Calculated properties

DFT-r2SCAN run on TiRuIrGa in F-43m, #216 finished: cell volume per atom = 14.0 Å³ per atom
PBEsol+D3(BJ) run on GaAl2P2As in I-4m2, #119 finished: cell volume per atom = 20.8 Å³ per atom